We ran ωB97X-D3(BJ) on the pre-reaction complex of the gas-phase ligand exchange IrH<sub>2</sub>F<sub>4</sub> + AlH<sub>3</sub> → IrH<sub>3</sub>F<sub>3</sub> + AlH<sub>2</sub>F (spin doublet) and found that its Ir-F distance (bond that the reaction breaks) is 2.07 Å, its Ir-F Mayer bond order (bond that the reaction breaks) is 0.36, its Al-H distance (bond that the reaction breaks) is 1.57 Å, its Al-H Mayer bond order (bond that the reaction breaks) is 0.96, its Ir-H distance (bond that the reaction forms) is 3.82 Å and its Ir-H Mayer bond order (bond that the reaction forms) is 0.00.